Simulation summary

r²SCAN run on Fe3Co (I4/mmm), (101) surface, ending in half a plane of Fe over Fe, Fe and Co finished: γ_surf = 2.84 J/m^2
r²SCAN run on ScRhO3 (P2_1/c), (001) facet, top layer half a layer of O, then Sc, Sc, 2 O, 2 O, 4 Rh, 2 O, 2 O, Sc, Sc and 4 O finished: γ_surf = 2.08 J/m^2
r²SCAN run on NdZnAsO (P4/nmm), (102) facet, top layer ZnO, then As finished: γ_surf = 0.73 J/m^2
r2SCAN+U run on W(PO4)F (C2/c), (11-1) facet, top layer O, then P finished: γ_surf = 1.12 J/m^2
r²SCAN run on CuSnSbS4 (Imma), (101) facet, top layer half a layer of Sb, then Cu finished: γ_surf = 0.18 J/m^2
r²SCAN run on HfSnO4 (Cmmm), (010) surface, ending in O over HfSnO2 finished: γ_surf = 1.39 J/m^2
r²SCAN run on BaAgSF (P4/nmm), (100) facet, top layer BaAgSF, then BaAgSF finished: γ_surf = 0.68 J/m^2
r²SCAN run on Sr8PtSi2O14 (C2), (001) surface, ending in SrO over O finished: γ_surf = 1.32 J/m^2
r²SCAN run on SrCuSbOSe2 (P2_1/m), (100) facet, top layer Se, then Sb finished: γ_surf = 0.32 J/m^2
r2SCAN+rVV10 run on ordered Cd0.5Zn0.5Se (P-4m2), (112) facet, top layer Se, then CdZn finished: γ_surf = 0.49 J/m^2
r2SCAN+rVV10 run on HgGeS (Pmmn), (012) surface, ending in Ge over Hg finished: γ_surf = 0.30 J/m^2
r2SCAN+rVV10 run on Ga2SnSe4 (Cccm), (001) surface, ending in half a plane of Sn over Se finished: γ_surf = 0.28 J/m^2
r²SCAN run on RbAuO (I4/mmm), (101) surface, ending in half a plane of Rb over O finished: γ_surf = 0.37 J/m^2
r²SCAN run on hexagonal magnesium boron nitride, (11-20) facet, top layer Mg3BN3, then Mg3BN3 finished: γ_surf = 1.20 J/m^2
r²SCAN run on Nb5Sb4 (I4/m), (110) facet, top layer Sb, then Nb finished: γ_surf = 0.73 J/m^2
r2SCAN+rVV10 run on C15H16AgN3O3S (P-1), (100) facet, top layer H (out of CH3S), then half a layer of H, C, half a layer of H, CH2S (out of CH3S) and C finished: γ_surf = 0.12 J/m^2
r²SCAN run on cubic Laves phase SrPd2 (Fd-3m), (111) facet, top layer half a layer of Pd, then Sr finished: γ_surf = 1.02 J/m^2
r²SCAN run on KCu4As2 (R-3m), (0001) facet, top layer half a layer of K, then As finished: γ_surf = 0.51 J/m^2
r²SCAN run on Sc5Se7 (C2/m), (010) surface, ending in Sc5Se7 over Sc5Se7 finished: γ_surf = 0.95 J/m^2
r2SCAN+rVV10 run on TaS3 (C2/m), (20-1) surface, ending in S over S and Ta finished: γ_surf = 0.43 J/m^2
r2SCAN+U run on HfMoO4 (C2/m), (010) facet, top layer O, then HfMoO2 finished: γ_surf = 1.32 J/m^2
r²SCAN run on rutile zinc fluoride (P4_2/mnm), (110) facet, top layer F, then Zn2F2 finished: γ_surf = 0.59 J/m^2
r²SCAN run on Ca3Zn (Cmcm), (001) facet, top layer Ca, then CaZn finished: γ_surf = 0.54 J/m^2
r²SCAN run on aluminum vanadate (AlVO4) (I-4), (100) facet, top layer half a layer of O, then O finished: γ_surf = 0.82 J/m^2